Calculated properties

Within HISS, an N vacancy with added F near the interface of Si₃N₄ on the polar faces of GaN (5.1 Å into the amorphous Si3N4 from interface 1, the Ga face, (0001), of GaN against Si3N4) (remark: one site in one model; includes a wider rearrangement of the stack; its rebonding leaves an atom further out short of a bond; not checked against measurements) is found to have a binding energy with respect to free atomic fluorine (positive if favorable) for a Fermi level at the GaN valence band edge of 3.55 eV.
Within HISS, N at the O site near the GaN(0001) interface with Al₂O₃ on top (1.1 Å into the amorphous Al2O3 from interface 1, the Ga face, (0001), of GaN against Al2O3, at a site bonded to 2 Al + 1 Ga) (remark: one site in one model; the glass itself may hold the carrier; includes a wider rearrangement of the stack; not converged with the cell's size; its depth differs with its charge; the same calculation in HSE06 missed its lab check) is found to have an E(+3/+2) − E_V, with E_V of GaN of 0.33 eV.
A loss peak (mostly the Si-O stretch of O bonded to Hf and Si; the higher in wavenumber of 2 such) in the infrared difference spectrum (after less before, reacting groups only, field normal to the surface, 20 cm-1 line width) of the step (O)2HfCl2* + H2O → (O)2HfCl(OH)* + HCl (earlier: HfCl4 binds at O-H and loses Cl as HCl, then the grafted group loses Cl as HCl to another O-H) on a-SiO₂ surface at a coverage of 4.1 OH/nm² (1.5 nm² cell) was studied in r2SCAN+rVV10 (remark: such values missed their lab check in r2SCAN+rVV10; one small patch, and a learned potential made the glass; the product may have lower forms), where its wave number (harmonic) equals 1116 1/cm.
Within HSE06, interstitial Ga near the interface of amorphous SiO2 on amorphous InGaZnO4 (model 2) (0.5 Å into the amorphous InGaZnO4 from interface 2, bonded to 5 O at charge +3, bonded to 1 In + 3 O at charge +1) (remark: one site in one model) is found to have a net spin magnetic moment in charge state +1 of 0.00 Bohr magnetons, a nearest-neighbor distance of the Ga atom, to O, charge state +1 of 1.832 Å and an IAO charge of the Ga atom, charge state +1 of 0.65 e.
An O atom (bonded to 4 In; 3.03 Å from the defect) at an O vacancy (charge +2; the missing O was bonded to 4 In; nearest metals In at 2.4 Å, In at 2.4 Å, In at 2.5 Å, In at 2.6 Å and Zn at 3.7 Å) in amorphous oxide of In and Zn in the atomic ratio 5:1 was studied in LAK on r2SCAN geometries (remark: such values missed their lab check; a learned potential made the glass), where its ¹⁷O NMR quadrupolar coupling parameter C_Q equals 3.03 MHz.
The reaction 1/2 H2(g) → H(surface) on 4H polytype SiC(112̄0), adsorbed H coverage 14.9 nm⁻² on the initially clean surface (1.07 nm² cell) was studied in r2SCAN+rVV10 (remark: this method missed its lab check on metals), where its average reaction energy from zero to this coverage equals -1.30 eV and its interval-averaged reaction energy (coverage from 11.2/nm² to the current coverage) equals -1.32 eV.
a rutile cell of 16 TiO₂ formula units in which 2 Sc and 1 W occupy Ti sites (lowest arrangement found, stress-free, space group Cm, the ideal rutile cell's axes a ≤ b, single domain at 0 K and fixed strain) was studied in PBEsol (remark: the same calculation in r2SCAN+rVV10 missed its lab check; the rutile cell can't hold a distortion that may lower it; functionals disagree on how polar it is; undoped rutile TiO2 comes out much too soft), where its secant permittivity along b between ±1 MV/cm equals 204, its polarization change ΔP along b under a field of 1 MV/cm applied in the stiffer sense equals 17.23 μC/cm2, its energy storage density at 1 MV/cm along b, in the stiffer direction equals 7.59 J/cm³, its field-induced polarization at 1 MV/cm along b in the softer sense equals 18.66 μC/cm2 and its energy storage density at 1 MV/cm along b, in the softer direction equals 8.65 J/cm³.
Within transition-state theory on PBEsol, a single Ta adatom on 1.5% biaxially tensile-strained Pt(111) (remark: not checked against measurements) is found to have a hopping rate per path in the easiest direction at 25 °C of 4.4e+06 s⁻¹, a hopping rate per path in the easiest direction at 100 °C of 6.7e+07 s⁻¹, a hopping rate per path in the easiest direction at 250 °C of 1.5e+09 s⁻¹ and a hopping rate per path in the easiest direction at 400 °C of 8.3e+09 s⁻¹.
Within PBEsol on HSE06 geometries, a Mn-for-Ti substitution in tetragonal SrTiO₃ (charge -2, spin 5/2, about Ci symmetry, nucleus: O with 1 Ti at 1.81 Å, 1 Mn at 2.08 Å and 4 Sr at 2.66 to 2.85 Å, 2.08 Å from the atom with the most spin, mean of 6 alike) (remark: some of the distortion may be the host's own; the sign means little, as η is near 1) is found to have an e²qQ/h for ¹⁷O of -0.55 MHz.
The reaction Ta-O + H2S → Ta-SH + H-O of one molecule with one Ta-O bond in amorphous Ta2O5 (at one 1.9 Å bond picked as typical, with the attacked Ta bonded to 6 O, and the leaving O to 2 Ta at an angle of 141° to the bond) was studied in PBE0-D3(BJ) on r2SCAN+rVV10 geometries (remark: not checked against measurements; a learned potential made the glass; other bonds change too; the search is unsure in glasses with a metal), where its pre-reaction complex (PRC) formation energy from the free gas molecule and the empty glass host equals 1.57 eV.
Within r2SCAN+rVV10, the reaction Cl(g) → Cl(surface) on Pd(111) surface carrying 5.1 adsorbed chlorine atoms per nm², with no termination before adsorption (0.79 nm² cell) (remark: this method missed its lab check; its electronic state is in doubt; r2SCAN+rVV10's magnetism here may be an artefact) is found to have an average reaction energy from zero to this coverage of -3.37 eV.
An H atom (neighbours In at 1.83 Å (which has 4 O), In at 2.13 Å (5 O); nearest O at 2.83 and 2.86 Å) at an O vacancy holding one H (charge 0; as H on metal; the missing O was bonded to 3 In; nearest metals In at 2.0 Å, In at 2.3 Å, Zn at 2.8 Å, In at 2.8 Å and Zn at 3.2 Å) in amorphous oxide of In and Zn in the atomic ratio 1:1 was studied in r²SCAN (remark: a learned potential made the glass; it may ionize in a larger cell; this form is never the stable one in HSE06), where its s-orbital spin population in the atom's PAW sphere equals 0.009 electrons.